GaRhZrMg (F-43m, #216); PBEsol+DMFT; maximum dynamically screened moment of a d shell in the paramagnetic state 0.061 μB; largest instantaneous d-shell moment m$_{inst}$ 1.184 μB; mass enhancement m*/m 1.051
Ni$_2$RhIr (I-4m2, #119); PBEsol+DMFT; maximum dynamically screened moment of a d shell in the paramagnetic state 0.150 μB; largest instantaneous d-shell moment m$_{inst}$ 1.268 μB; mass enhancement m*/m 1.383
Mo$_2$V$_3$Nb$_2$ (R-3m, #166), (10-11) facet, 7.5-Å-thick slab; PBEsol+DMFT; maximum dynamically screened moment of a d shell in the paramagnetic state 0.454 μB; largest instantaneous d-shell moment m$_{inst}$ 1.974 μB; mass enhancement m*/m 1.296
Mn2Co3Si (Cmmm); PBEsol+DMFT; maximum dynamically screened moment of a d shell in the paramagnetic state 3.415 μB; largest instantaneous d-shell moment m$_{inst}$ 3.600 μB
Mn$_6$Nb$_7$ (R-3m, #166); PBEsol+DMFT; maximum dynamically screened moment of a d shell in the paramagnetic state 1.299 μB; largest instantaneous d-shell moment m$_{inst}$ 2.429 μB; mass enhancement m*/m 2.192
MnSe (Pmm2, #25), substitutional Ga on the Mn site (7-fold site), on 1 of 12 sublattice sites; PBEsol+DMFT; maximum dynamically screened moment of a d shell in the paramagnetic state 4.780 μB; largest instantaneous d-shell moment m$_{inst}$ 4.803 μB
Ga$_{12}$Mn (Im-3, #204); PBEsol+DMFT; maximum dynamically screened moment of a d shell in the paramagnetic state 1.817 μB; largest instantaneous d-shell moment m$_{inst}$ 2.686 μB
Sn$_2$AgAuCo (P3m1, #156), (11-20) facet, 4.3-Å-thick slab; PBEsol+DMFT; maximum dynamically screened moment of a d shell in the paramagnetic state 0.768 μB; largest instantaneous d-shell moment m$_{inst}$ 1.550 μB; mass enhancement m*/m 2.043